Simulation summary

1. bond-breaking step that turns adsorbed CH2N into adsorbed CH2 plus nitrogen adatom on Al/Sc-terminated Al3Sc(111): harmonic transition-state theory on rev-vdW-DF2 (remark: this method missed its lab check on barriers) log10(k_f/s⁻¹) at 200 °C 1.6, log10(k_f/s⁻¹) at 300 °C 3.6, log10(k_f/s⁻¹) at 400 °C 5.0, log10 of the reverse reaction rate per site in s⁻¹ at unit coverages and 300 °C -2.9
2. reaction MoO(acac)2* → Mo(acac)2* + O* on Mo(321), acac: acetylacetonate: r²SCAN+rVV10//rev-vdW-DF2 (remark: this method puts whole depositions too far uphill) Δ_rE for separately adsorbed species -0.10 eV
3. gas-phase elimination of atomic iodine from GaI2⁺ yielding GaI⁺: ωB97M-V//ωB97X-D3(BJ) (remark: not checked against measurements) energy change on dissociation at 0 K 2.59 eV
4. amorphous InGaZnO4 with a low mass density of 5.53 g cm⁻³, In atom (neighbours O at 2.06, 2.08, 2.17 and 2.25 Å; H at 1.88 Å; nearest metal In at 3.09 Å; 1.88 Å from the defect) at an O vacancy holding one H (charge +1; as H on metal; the missing O was bonded to 2 In and 1 Ga; nearest metals In at 2.0 Å, In at 2.2 Å, Ga at 2.9 Å, Ga at 3.1 Å and Zn at 3.2 Å): HSE06 ΔSCF on r²SCAN geometries (remark: not checked against measurements; a learned potential made the glass; without the cell's charged background, about 0.2 eV higher per unit of positive charge) In 3d core-level shift (CLS) from the mean In binding energy in the pristine film 0.16 eV
5. clean silicon (001) surface with a 2×1 reconstruction, reaction GeH4(g) → GeH3* + H* (dissociative adsorption; GeH3 goes to the C atom and H to the Si atom) at the two atoms of one dimer (bare Si and bare C), cell cross-section 2.36 nm² parallel to the surface: rev-vdW-DF2//r²SCAN+rVV10 (remark: r2SCAN+rVV10 missed its lab check on barriers) E_a (relative to the adsorbed state) 0.36 eV, transition state energy with respect to the isolated reactants -0.04 eV, energy barrier of the reverse step 1.84 eV, overall energy barrier (largest rise from any state to a later one) 0.36 eV
6. gas-phase reaction Hf(tBu)Cl3 → HfHCl3 + Me2C=CH2: transition-state theory on PBE0-D3(BJ) (remark: not checked against measurements) decadic logarithm of k∞ in s⁻¹ at a temperature of 200 °C -1.1, decadic logarithm of k∞ in s⁻¹ at a temperature of 300 °C 1.4, decadic logarithm of k∞ in s⁻¹ at a temperature of 400 °C 3.3
7. GaAl7N8 (Cm), Ta atom occupying a Ga lattice site (TaGa), ordered alloy: r²SCAN with HSE06 band edges no-phonon line energy for hole trapping by the defect in charge state +1 3.40 eV, relaxation energy for hole capture in charge state +1 0.77 eV, average phonon energy ⟨ħω⟩ for hole trapping at a defect of charge +1 86 meV, S (Huang–Rhys, lower bound) for h⁺ capture at q = +1 9.0, classical barrier height E_b for nonradiative h⁺ capture at q = +1 2.23 eV, emission FWHM at 300 K for hole capture in charge state +1 0.63 eV
8. acetic acid adsorbed on fluorinated monoclinic HfO2(-111), with 18.3 F per nm², adsorbed as the whole molecule, 0.76 per square nanometre: r²SCAN+rVV10 (remark: not checked against measurements; the surface is metastable, as it has a lower form; a bond of the surface opens) adsorbate binding energy E_b (more negative = stronger binding) -1.51 eV
9. the reaction SiN* → N* + Si* on Al/Ir-terminated IrAl(110): RPBE//rev-vdW-DF2 barrier height from the adsorbed reactant to the transition state 0.75 eV
10. rhombohedral LaAlO3 (R-3c), N on O's site next to a vacancy of La, charge +2, C1 symmetry, local vibrational mode: the 3rd highest of 3 found about its light atoms: r2SCAN (remark: its lab check passed, but had no case like this; the structure may be metastable in r2SCAN; further local modes may be missing) harmonic ¹⁴N → ¹⁵N isotope shift for the defect N atom -3.9 cm-1
11. β-Si3N4, H-P pair (H_i–P_Si), net spin moment: 0 μB for charge 0, 1 μB for charge -1: HSE06 (remark: it has rearranged away from the named sites; one charge is never the lowest (negative U); such values missed their lab check) Franck–Condon relaxation energy in charge state 0 after a vertical transition from charge state -1 2.05 eV, S_HR in charge state 0, from the geometry of charge state -1 30, effective harmonic phonon energy of the q = 0 potential energy curve in the 0/-1 configuration coordinate diagram 65 meV, effective harmonic phonon energy of the q = -1 potential energy curve in the 0/-1 configuration coordinate diagram 36 meV, emission FWHM at 0 K for hole capture in charge state -1 0.62 eV
12. the gas-phase dissociative ionization e⁻ + PtOCl2 → PtOCl⁺ + Cl + 2 e⁻: CCSD(T)//ωB97X-D3(BJ) (remark: not checked against measurements; a ground state's spin is unsure) 0 K thermochemical threshold energy 12.56 eV
13. gaseous TeEtCl⁻, doublet, anion of: chloro(ethyl)tellurium: ωB97X-D3(BJ) q_Hirshfeld(Te) -0.22 e, total Hirshfeld charge of the C₂H₅ ligand -0.20 e, q_Hirshfeld(Cl) -0.58 e, integrated spin density on the Te atom (Hirshfeld partitioning) 0.74, Hirshfeld spin population summed over the atoms of the ethyl ligand 0.04, integrated spin density on the Cl atom (Hirshfeld partitioning) 0.22
14. S substituting for Cu at the metastable form of the coincidence interface of Al-terminated θ-CuAl2(001) with Ta-terminated WC-type TaN(0001), minimum-energy site, areal solute density 1/1.08 nm⁻², commensurate 3:15 surface cells, θ = 15°, ε(TaN) = 0.1%, -3.7%: r2SCAN (remark: an idealized interface, with no sites tried inside the TaN; the clean interface may be only metastable) minimum S-Cu distance from the solute 2.36 angstrom, minimum S-Ta distance from the solute 2.47 angstrom, minimum S-Al distance from the solute 2.79 angstrom, Voronoi polyhedral volume of the S solute atom 15.8 Å^3
15. Mo–Rh pair (neutral atoms, isolated), energetically lowest electronic state obtained: scalar-relativistic r²SCAN energy gap between the two lowest electronic configurations found at 0.9 Å 0.48 eV, energy gap between the two lowest electronic configurations found at 1 Å 0.11 eV, energy gap between the two lowest electronic configurations found at 1.1 Å 0.05 eV, energy gap between the two lowest electronic configurations found at 1.2 Å 0.25 eV, energy gap between the two lowest electronic configurations found at 1.3 Å 0.46 eV, energy gap between the two lowest electronic configurations found at 1.4 Å 0.49 eV
16. an O vacancy with added H near the interface of amorphous Al2O3 on bixbyite In2O3(001), 2.4 Å into the bixbyite In2O3 from interface 1: HSE06 (remark: one site in one model) net magnetic moment (spin only) in charge state +1 0.00 Bohr magnetons, H–In bond length, the shortest bond of the H atom, in charge state +1 2.048 angstrom, net atomic charge on the H atom from IAO population analysis, charge state +1 -0.24 e
17. tetragonal (P42/nmc) Hf0.5Zr0.5O2 with Mo on 12.5% of the cation sites and compensating vacancies on 6.25% of the cation sites, stress-free, one quasi-random Zr14Hf12Mo4O64 cell: HSE06 (remark: not checked against measurements; the tetragonal cell is distorted, and is tetragonal only on average) theoretical electronic band gap (counting any defect levels) 3.7 eV
18. monoclinic (P21/c) Hf0.5Zr0.5O2 with Al on 12.5% of the cation sites, Ce on 6.25% of the cation sites and compensating vacancies on 3.12% of the O sites, stress-free, one quasi-random Hf13Zr13Al4Ce2O62 cell: HSE06 mean static relative permittivity at constant strain 19.0, lowest principal clamped static permittivity ε^S 16.6, second-largest principal static permittivity at constant strain 19.1, largest eigenvalue of the static dielectric tensor at fixed strain 21.4
19. gas-phase EI fragmentation pathway IrCl(PF3)2 + e⁻ → [IrCl(PF3)]⁺ + PF3 + 2e⁻: ωB97M-V//ωB97X-D3(BJ) (remark: not checked against measurements) 0 K thermochemical threshold energy 11.17 eV
20. gaseous C6F12O, name: perfluoro(2-methyl-3-pentanone): ωB97M-V//ωB97X-D3(BJ) O 2p character of the vertically ionized orbital 54 %, C 2p character of the vertically ionized orbital 24 %, F 2p character of the vertically ionized orbital 16 %, r.m.s. radius of the orbital that loses an electron on vertical ionisation 1.7 angstrom
21. gaseous PtMe(cod), name: (1,5-cyclooctadiene)(methyl)platinum: PBE0-D3(BJ)//ωB97X-D3(BJ) (remark: not checked against measurements) first vertical ionization energy 6.20 eV, IE_ad 5.85 eV, vertical electron affinity EA_v 0.39 eV, adiabatic electron affinity (rearranged anion) 1.13 eV, vertical detachment energy of the rearranged anion 1.92 eV
22. the gas-phase dissociative electron attachment e⁻ + SnF(OH)2 → Sn(OH)2⁻ + F: r²SCAN-D4//ωB97X-D3(BJ) (remark: not checked against measurements) 0 K thermochemical threshold energy 2.47 eV
23. Ir (Fm-3m), jump of one solute Sn atom into a neighboring Ir vacancy, 2.72 Å jump with fractional vector 0, 0.5, 0.5: RPBE + a wind-force scattering model (remark: the same calculation in r2SCAN missed its lab check; its sign is often wrong in transition metals) K (= Z*_w·ρ, j ∥ jump direction, negative along the electron flow) 66 micro-ohm cm
24. amorphous 5:1:6 indium-gallium-zinc oxide, O atom (bonded to 1 In and 3 Zn; to 2 In and 2 Zn without the defect; 3.96 Å from the defect) at an O vacancy holding two H (charge 0; as two H on metals; the missing O was bonded to 2 In and 1 Ga; nearest metals Ga at 1.8 Å, In at 2.1 Å, Zn at 3.0 Å, In at 3.2 Å and Zn at 3.4 Å): HSE06 on r²SCAN geometries (remark: such values missed their lab check; a learned potential made the glass; includes a lasting rearrangement of the glass) nuclear quadrupole coupling constant C_Q of ¹⁷O 1.71 MHz
25. θ-CuAl2, Li atom occupying an Al lattice site (LiAl): PBEsol (remark: not checked against measurements) trace of the relaxation volume tensor -0.7 Å^3, slope of the defect formation energy versus biaxial strain in the (001) plane (tensile positive) -18 meV/%, formation energy change per unit tensile strain under [100] uniaxial stress -6 meV/%
26. wurtzite AlN (P63mc), K on Al's site: HSE06 (remark: the host's gap may be too narrow) (−1/−2) CTL above the VBM 2.11 eV, (−1/−2) CTL below the CBM 3.49 eV
27. Ga–Ru pair (neutral atoms, isolated), lowest-energy state found, with respect to the isolated atoms: scalar-relativistic MP2 (remark: not checked against measurements) pair potential V(r) at r = 0.9 Å 225.4 eV, pair potential V(r) at r = 1 Å 141.7 eV, pair potential V(r) at r = 1.1 Å 89.41 eV, pair potential V(r) at r = 1.3 Å 34.65 eV, pair potential V(r) at r = 1.4 Å 20.95 eV, pair potential V(r) at r = 1.5 Å 11.86 eV
28. bare W(110) slab, reaction Hf(NEtMe)4 → C12H31HfN4* + H* (by C-H scission; Hf(NEtMe)4 = tetrakis(ethylmethylamido)hafnium) at a full inhibitor layer of aniline (bound by aniline → C6H6N* + ½ H2; 2.0 per nm²), cell footprint 1.48 nm²: r²SCAN+rVV10 (remark: an unconfirmed saddle) TS bond length of the reacting C–H pair 1.52 angstrom, TS bond length of the reacting H–W pair 1.81 angstrom, TS bond length of the reacting C–W pair 2.53 angstrom
29. gas-phase dissociative ionization e⁻ + TaO(OMe) → Ta(OMe)⁺ + O + 2 e⁻: r²SCAN-D4//ωB97X-D3(BJ) (remark: not checked against measurements; a ground state's spin is unsure) 0 K thermochemical threshold energy 14.72 eV
30. amorphous 4:2:3 indium-gallium-zinc oxide, O atom (bonded to 2 In and 2 Zn; 3.20 Å from the defect) at interstitial H (charge +1; as a hydroxyl; nearest metals Ga at 2.4 Å, Zn at 2.5 Å, In at 2.5 Å, Zn at 2.7 Å and In at 2.7 Å): r2SCAN (remark: not checked against measurements; a learned potential made the glass; without the cell's charged background, about 0.2 eV higher per unit of positive charge; with the core hole its sign may differ) O 1s binding energy shift without final-state effects, relative to the O average in the defect-free film 0.39 eV, initial-state ΔBE(O 1s) vs. the same atom without the defect 0.07 eV
31. the reaction SiH2Cl2* → SiH2Cl* + Cl* on Si-terminated TaSi2(10-12): harmonic transition-state theory on rev-vdW-DF2 (remark: this method missed its lab check on barriers) log10(k_f/s⁻¹) at 200 °C 10.0, log10(k_f/s⁻¹) at 300 °C 10.4, log10(k_f/s⁻¹) at 400 °C 10.7, log10 of the reverse reaction rate per site in s⁻¹ at unit coverages and 300 °C 5.1, log₁₀ of the surface reaction probability per collision from the gas phase at 300 °C 0.0
32. Ru(0001) (clean surface), surface Ru atom (bonded to 9 Ru, and to Cl of the adsorbate; level with the adsorbate-free surface's top heavy atom; one of 6 alike) beside the adsorbed product of the step MoO2Cl* → MoO2* + Cl* (earlier: MoO2Cl2 dissociates at its bond to Cl), surface concentration Γ = 0.99 nm⁻²: r²SCAN on r²SCAN+rVV10 geometries (remark: the product may have lower forms) ground-state partial charge on Ru from Bader analysis 0.09 e, Ru Bader charge (core-hole state, incl. hole charge) -0.20 e, CLS_max − CLS_min for Ru 3d5/2 over like atoms (initial state) 0.06 eV